Computed values

When Ca3Ga2N4 (C2/c) is calculated with HISS, the calculated HISS band gap is 3.91 eV and the calculated difference between the lowest direct and fundamental band gaps (E_dir − Eg) in HISS is 0.00 eV. We ran a photovoltaic cell's simulation (drift-diffusion, with HSE06's gap and AMSET on r2SCAN's bands) on Cd3Te2S (Cmc21) (light: sun, lifetime: 1, gap: HSE06, bands: semilocal) and found that its η_cell under solar irradiation is 18.1 %, its Voc under sunlight is 0.92 V, its short-circuit responsivity under the solar spectrum is 251 mA/W and its FF under sunlight is 79 %. We ran r2SCAN, from the optical spectrum on PrGeSi (I41md) and found that its intraband plasma frequency is 5.58 eV. When Ba4Sn9Bi3 (R3m) is calculated with r2SCAN+rVV10, the ΔEf is -0.54 eV per atom. When Sb2Se3 (Pnma) is calculated with r²SCAN, the calculated Kane energy at the minimum direct band gap is 0.31 eV. When MgHgCd2Se4 (I-42m) is calculated with G0W0 with spin-orbit coupling, the calculated VBM–CBM gap is 1.77 eV. When CuHgSI (Pna21) is calculated with an optimally tuned hybrid with spin-orbit coupling, the calculated VBM–CBM gap is 1.95 eV. When Ca4HfZrO8 (Pbam) is calculated with r²SCAN, the K0 is 135 GPa. When Pr5Pd2Bi (I4/mcm) is calculated with r2SCAN+rVV10, the second-highest principal plasma energy divided by the highest is 1, the fraction of incident solar radiation absorbed by a flat surface is 44 %, the light transmittance τv of a layer of thickness 10 nm under daylight illumination is 40 %, the plasmonic figure of merit −ε′/ε″ at 633 nm is 0.28, the optical reflectance for 633 nm light is 49 % and the polarised reflectance contrast ΔR at 633 nm is 9 points. We ran ensemble Monte Carlo (on r2SCAN's valleys corrected by HSE06, with an input set by hand) on CaAu2O4 (I41/a) (bands: hse06, direction: fastest, kelvin: 300, field: 300, length: 50, mass: 1.0) (remark: with an input chosen by hand) and found that its electron drift velocity vd at E = 300 kV/cm is 0.44 10⁷ cm/s, its average electron energy at 300 kV/cm is 0.058 eV, its average electron transit velocity for the first 50 nm traveled in a 300 kV/cm field is 0.431 10⁷ cm/s and its Monte Carlo electron mobility along the field is 21 cm2/V·s. We ran a thermal average over PBEsol's bands (fitted to HSE06's) on spinel CdAl2O4 (Fd-3m) and found that its n-type conductivity effective mass from HSE06 bands is 0.354 m₀. When GeSbTe3 (R3m) is calculated with r2SCAN+rVV10, the K0 is 33 GPa. We ran r²SCAN on Ca4Ta2O9 (P-3c1) and found that its maximum directional lattice thermal conductivity at room temperature from the Boltzmann transport equation with r2SCAN is 5.08 W m⁻¹ K⁻¹. We ran r²SCAN on LiMg3Pb2 (Pn-3m) and found that its ΔEf is -0.18 eV per atom. When PtZnGe (Pnma) is calculated with r²SCAN, the volume is 15.9 Å3/atom. We ran r²SCAN on AuIn (P63/mmc) and found that its volume is 22.3 Å3/atom. When Mg2VO3 (P-3m1) is calculated with r2SCAN+U with independent particles and r2SCAN+U's gap, at long wavelengths, the zero-frequency birefringence at the independent-particle level is 0.103 and the n(0) (IPA) is 1.96. When NaCaTiTaO6 (Pc) is calculated with HSE06, on the structure from r2SCANh, the electronic contribution to the relative permittivity at the HSE06 level is 4.68. We ran r²SCAN on Sr2CuGa (R3m) and found that its 300 K resistivity of 8-nm-wide square nanowires from r2SCAN, corrected for spin-orbit interaction where applicable is 64.6 μΩ cm, its τ_Drude (300 K, r2SCAN, SOC-corrected where applicable) is 11.5 fs, its electrical resistivity due to phonon scattering at 77 K in the Ziman approximation, using r2SCAN with any correction for spin-orbit interaction is 9.12 μΩ cm, its r2SCAN plasma energy including any spin-orbit correction is 3.04 eV, its temperature coefficient of the phonon-limited resistivity at room temperature (r2SCAN, with any spin-orbit correction) is 0.347 % per K and its resistivity along the most resistive direction divided by that along the least resistive (r²SCAN, any spin-orbit correction included) is 1.47. We ran r²SCAN on Ni3Pt4Ga (I4/mmm) and found that its volume is 13.4 Å3/atom. When In2V2O7 (C2/m) is calculated with Meep, on r2SCAN with the gap of HSE06, the extinction ratio of the wire-grid polariser at a wavelength of 193 nm is 36.9 dB and the WGP transmittance at 193 nm is 23 %. When a (10-13)-oriented ScHf2N3 surface (P-3m1) is calculated with r2SCAN+rVV10, the surface energy per unit area is 2.26 J m⁻². When delafossite CuGaO2 (R-3m) is calculated with Boltzmann equation in r2SCAN, the ratio of coherence conductivity κc to total lattice thermal conductivity κL at room temperature (BTE with the r2SCAN functional) is 0.48 %, the κ_lat along the lowest-conductivity axis (T = 300 K, r²SCAN) is 23.1 W m⁻¹ K⁻¹ and the average phonon broadening relative to mode frequency at room temperature from the BTE with the r2SCAN functional is 1.71 %. We ran r²SCAN on KAsTeO6 (Imma) (spin polarisation off) and found that its ρ is 4.82 g cm⁻³ and its E_coh is 3.93 eV per atom.